Simulation summary

Q: What does r2SCAN give for an ordered HfZnGe0.5Si0.5(112) slab in Pmn2_1?
A: The surface energy is 1.37 J/m2.